First-principles data

crystal & space group & case & theory & remark & total energy minus that of the P4/mmm configuration in which 67% of pairs are unlike [meV/atom] \\
\hline
SnAlCo$_2$ & P4/mmm, No. 123 & P4/mmm ordering, 33% unlike pairs & DFT-r2SCAN & doubtful: it includes the strain energy of another functional's geometry & 7.703 \\